Q: What does PBE+D3(BJ) give for InGa7Se8 (#156)?
A: The calculated widest gap in the density of states around EF is 0.660 eV and the calculated energy of the lowest unoccupied state relative to the highest occupied state is 0.660 eV.

Task: estimate the r2SCAN0 result for Zn3SSe2 (#156).
Answer: calculated widest gap in the density of states around EF 3.434 eV and calculated energy of the lowest unoccupied state relative to the highest occupied state 3.434 eV